Calculated properties

Formula & Symmetry & Case & Theory & Remark & Result \\
\hline
HfZrO$_4$ (HZO) & P$\bar{1}$ & interstitial Au, an ordered alloy & DD-RSH-CAM & a lower state may be missing; spin-orbit coupling matters here, and is left out; the carriers may be the host's own; less sure for a partly filled d or f shell; this method missed its lab check & (+/3+) transition level above the valence band 2.82 eV; (+/3+) transition level below the conduction band 3.71 eV; (-/+) transition level above the valence band 4.58 eV; (-/+) transition level below the conduction band 1.95 eV \\
Si (silicon) & - & defect pair of a substitutional Bi impurity and a substitutional C impurity, net spin 1 μB at charge 0 and 0 μB at charge -1 & r2SCAN & this method missed its lab check & (-/0) acceptor level above the valence band 0.74 eV; (-/0) acceptor level below the conduction band 0.03 eV \\